Calculations on rhombohedral NaInSe₂ (101̄4) covered by cubic PdSb₂ (100) with r2SCAN+rVV10 with HSE06 band edges (remark: this method failed a lab check: a barrier's change between two metals on one substrate) yield an n-type Schottky barrier of 0.358 eV and a p-type Schottky barrier of 1.42 eV.